Simulation summary

amorphous phase of GeO2, over 5 supercells of 108 atoms each by rev-vdW-DF2 on r2SCAN+rVV10 geometries (remark: a learned potential made the glass) -> theoretical median gap at Γ with tail states 3.05 eV
amorphous phase of As2Se3, over 5 supercells of 105 atoms each by rev-vdW-DF2 on r2SCAN+rVV10 geometries (remark: a learned potential made the glass) -> theoretical median gap at Γ with tail states 1.16 eV